Calculated properties

* AuPS4 (I-4, #82), (100) face, 13.1 Å film: HSEsol VBM depth below vacuum 6.48 eV
* MnZnTe2 (R3m), (11-20) surface, 4.3 Å film: PBEsol (remark: not the ground state) VBM depth below vacuum 4.77 eV
* Ge2Hf3 (P4/mbm, #127): r2SCAN (remark: doubtful: it includes the strain energy of another functional's geometry) E_form -0.75 eV/atom
* GeSiTi (Fdd2, #43), (010) face, 4.3 Å film: LDA surface energy σ 1.88 J m⁻²